Computed values

Q: What does HISS give for interstitial C near the interface of SiO2 on 4H-SiC(1-100) (5.7 Å into the amorphous SiO2 from interface 1, bonded to 1 O + 1 Si at charge +2, bonded to 1 O + 2 Si at charge -2) (remark: one site in one model; includes a wider rearrangement of the stack; its depth differs with its charge; the same calculation in HSE06 missed its lab check)?
A: The U_eff = E(q+1) + E(q−1) − 2E(q) at q = +1 is 0.21 eV.